First-principles data

We ran r2SCAN+rVV10 on K3Na2TlCl6 in C2/m and found that its VBM-referenced center of mass of the occupied Cl 3p partial DOS is -1.70 eV.
We ran r²SCAN on FeGa2SeS3 in P1 and found that its VBM-referenced center of mass of the occupied Se 4p partial DOS is -3.13 eV, its electron occupation of the 3p subshell per sulfur atom is 4.7 and its VBM-referenced center of mass of the occupied S 3p partial DOS is -3.59 eV.